Calculated properties

At the r²SCAN level, monoclinic GeSiON2 [No. 4] (at 300 kelvin) shows a median mean free path of heat carriers of 290 nm, a median velocity of the phonons responsible for heat conduction of 4.4 km/s and a median heat-carrier lifetime of 50 ps.
According to r²SCAN, rhombohedral Sr3MgPtO6 [No. 167] (at 600 kelvin) has a median mean free path of heat carriers of 11 nm, a median velocity of the phonons responsible for heat conduction of 3.0 km/s and a median heat-carrier lifetime of 3.1 ps.
According to r²SCAN+rVV10, alpha-tin monosulfide [No. 62] (at 600 kelvin) has a median mean free path of heat carriers of 5.8 nm, a median velocity of the phonons responsible for heat conduction of 1.7 km/s and a median heat-carrier lifetime of 3.7 ps.
At the r²SCAN+U level, Sr2MnTiO6 [Fm-3m] (at 600 K) shows a median mean free path of heat carriers of 2.4 nm, a median velocity of the phonons responsible for heat conduction of 4.1 km/s and a median heat-carrier lifetime of 0.65 ps.
According to r²SCAN+rVV10, monoclinic BiSbTe3 [No. 11] (at 300 kelvin) has a median mean free path of heat carriers of 19 nm, a median velocity of the phonons responsible for heat conduction of 1.2 km/s and a median heat-carrier lifetime of 15 ps.
At the r²SCAN+rVV10 level, Ba2AgAs [Fm-3m] (at 300 K) shows a median mean free path of heat carriers of 5.0 nm, a median velocity of the phonons responsible for heat conduction of 1.4 km/s and a median heat-carrier lifetime of 4.5 ps.
At the r²SCAN+rVV10 level, CuAlTe2 [I-42d] (at 600 K) shows a median mean free path of heat carriers of 89 nm, a median velocity of the phonons responsible for heat conduction of 2.1 km/s and a median heat-carrier lifetime of 39 ps.
According to r²SCAN+rVV10, CsAs4O6I [P6/mmm] (at 300 K) has a median mean free path of heat carriers of 14 nm, a median velocity of the phonons responsible for heat conduction of 2.7 km/s and a median heat-carrier lifetime of 4.5 ps.
At the r²SCAN level, tetragonal spinel Cu2GeO4 (at 600 kelvin) shows a median mean free path of heat carriers of 28 nm, a median velocity of the phonons responsible for heat conduction of 3.2 km/s and a median heat-carrier lifetime of 8.0 ps.
According to r²SCAN+U, monoclinic Y2TiVO6 [No. 14] (at 300 kelvin) has a median mean free path of heat carriers of 56 nm, a median velocity of the phonons responsible for heat conduction of 3.7 km/s and a median heat-carrier lifetime of 10 ps.
At the r²SCAN level, orthorhombic GaSnO(BO3) [No. 62] (at 600 kelvin) shows a median mean free path of heat carriers of 22 nm, a median velocity of the phonons responsible for heat conduction of 3.0 km/s and a median heat-carrier lifetime of 7.3 ps.
According to r²SCAN+rVV10, KSbS2 [C2/c] (at 300 K) has a median mean free path of heat carriers of 15 nm, a median velocity of the phonons responsible for heat conduction of 1.8 km/s and a median heat-carrier lifetime of 8.4 ps.
At the r²SCAN level, tau-manganese aluminum [No. 123] (at 600 kelvin) shows a median mean free path of heat carriers of 9.6 nm, a median velocity of the phonons responsible for heat conduction of 3.4 km/s and a median heat-carrier lifetime of 2.9 ps.
At the r²SCAN level, rhombohedral Ca2La3Sb3O14 [No. 166] (at 600 kelvin) shows a median mean free path of heat carriers of 9.6 nm, a median velocity of the phonons responsible for heat conduction of 3.4 km/s and a median heat-carrier lifetime of 2.7 ps.
According to r²SCAN, orthorhombic Cu2SiSe3 [No. 36] (at 600 kelvin) has a median mean free path of heat carriers of 73 nm, a median velocity of the phonons responsible for heat conduction of 2.2 km/s and a median heat-carrier lifetime of 25 ps.
At the r²SCAN level, monoclinic Na2MgSiO4 [No. 7] (at 600 kelvin) shows a median mean free path of heat carriers of 20 nm, a median velocity of the phonons responsible for heat conduction of 3.7 km/s and a median heat-carrier lifetime of 4.6 ps.
At the r²SCAN level, orthorhombic aluminum monoxycarbide (Al2CO) [No. 33] (at 300 kelvin) shows a median mean free path of heat carriers of 41 nm, a median velocity of the phonons responsible for heat conduction of 4.9 km/s and a median heat-carrier lifetime of 8.1 ps.
At the r²SCAN+rVV10 level, CsCdAuS2 [Cmme] (at 300 K) shows a median mean free path of heat carriers of 6.7 nm, a median velocity of the phonons responsible for heat conduction of 1.3 km/s and a median heat-carrier lifetime of 5.7 ps.
At the r²SCAN level, Sm3FeAlS7 [P63] (at 300 K) shows a median mean free path of heat carriers of 9.7 nm, a median velocity of the phonons responsible for heat conduction of 2.3 km/s and a median heat-carrier lifetime of 3.3 ps.
At the r²SCAN level, triclinic Y2GeO4(CO3) [No. 2] (at 300 kelvin) shows a median mean free path of heat carriers of 20 nm, a median velocity of the phonons responsible for heat conduction of 3.2 km/s and a median heat-carrier lifetime of 6.2 ps.
According to r²SCAN, rhombohedral calcium orthotellurate (Ca3TeO6) [No. 148] (at 300 kelvin) has a median mean free path of heat carriers of 62 nm, a median velocity of the phonons responsible for heat conduction of 3.3 km/s and a median heat-carrier lifetime of 17 ps.
At the r²SCAN+rVV10 level, tetragonal Sr4BiPO [No. 107] (at 300 kelvin) shows a median mean free path of heat carriers of 19 nm, a median velocity of the phonons responsible for heat conduction of 2.3 km/s and a median heat-carrier lifetime of 7.8 ps.
According to r²SCAN+rVV10, cubic cesium potassium antimonide (at 300 kelvin) has a median mean free path of heat carriers of 7.3 nm, a median velocity of the phonons responsible for heat conduction of 1.3 km/s and a median heat-carrier lifetime of 4.1 ps.
At the r²SCAN+rVV10 level, monoclinic Sn5Se4 [No. 14] (at 300 kelvin) shows a median mean free path of heat carriers of 8.3 nm, a median velocity of the phonons responsible for heat conduction of 1.2 km/s and a median heat-carrier lifetime of 6.8 ps.